HSE06 run on α-quartz silicon(IV) oxide, nitrogen–aluminum defect pair (N_O–Al_Si), charge +1, spin 1/2, about C1 symmetry, nucleus: O with 1 N at 1.34 Å and 1 Si at 1.73 Å, 1.34 Å from the atom with the most spin finished: ¹⁷O HFC principal value A_ii (lowest in magnitude) = 14.8 MHz, ¹⁷O HFC principal value A_ii (second largest in magnitude) = 18.3 MHz, ¹⁷O HFC principal value A_ii (greatest in magnitude) = -130 MHz, core correction A_1c to the ¹⁷O Fermi-contact hyperfine coupling = 38.8 MHz
HSE06 run on HfO2 (hafnium(IV) oxide) [Pca2_1], hafnium vacancy (V_Hf), charge -1, spin 1/2, about C1 symmetry, nucleus: O with 4 Hf at 2.14 to 2.29 Å, 2.48 Å from the atom with the most spin (remark: the state is in doubt; the electron may be partly the host's own) finished: ¹⁷O HFC principal value A_ii (lowest in magnitude) = 4.22 MHz, ¹⁷O HFC principal value A_ii (second largest in magnitude) = 4.32 MHz, ¹⁷O HFC principal value A_ii (greatest in magnitude) = -8.12 MHz, core correction A_1c to the ¹⁷O Fermi-contact hyperfine coupling = 3.06 MHz
HSE06 run on corundum (aluminum(III) oxide), vacancy–carbon defect pair (V_Al–C_Al), charge +3, spin 5/2, about C1 symmetry, nucleus: O with 3 Al at 1.86 to 1.94 Å, 4.12 Å from the atom with the most spin, mean of 2 alike finished: ¹⁷O HFC principal value A_ii (lowest in magnitude) = 14.4 MHz, ¹⁷O HFC principal value A_ii (second largest in magnitude) = 14.6 MHz, ¹⁷O HFC principal value A_ii (greatest in magnitude) = -57.6 MHz, core correction A_1c to the ¹⁷O Fermi-contact hyperfine coupling = 20.2 MHz